First-principles data

cyclo[C(CHCH2)CHCHCHCHCH] adsorbed on Ru(10-11) by rev-vdW-DF2 => closest C(ads)–Ru(surf) contact 2.12 Å, longest C-C bond length in the adsorbate 1.47 Å